Within r2SCAN, a TiPtZn<sub>2</sub>(331) slab (F-43m) is found to have a surface energy of 1.7 J/m². a V<sub>2</sub>GaN MAX phase(10-10) slab was studied in r2SCAN, where its surface energy equals 1.6 J/m². a Ti<sub>3</sub>InO(221) slab (Pm-3m) was studied in r2SCAN, where its surface energy equals 1.6 J/m². a wurtsalt ZnZrN<sub>2</sub>(10-11) slab was studied in r2SCAN (remark: may be polar), where its surface energy equals 1.6 J/m². The (110) surface of Y5Al3C4 (P4/mbm) was studied in r2SCAN+rVV10, where its surface energy equals 1.5 J/m². Within r2SCAN, a K<sub>2</sub>AuHg(20-1) slab (P2<sub>1</sub>/m) is found to have a surface energy of 0.2 J/m². Within r2SCAN, a La<sub>2</sub>Al<sub>17</sub>(01-12) slab (R-3m) is found to have a surface energy of 0.9 J/m². The (11-20) surface of C6O3N6 (P63/m) was studied in r2SCAN+rVV10, where its surface energy equals 0.1 J/m².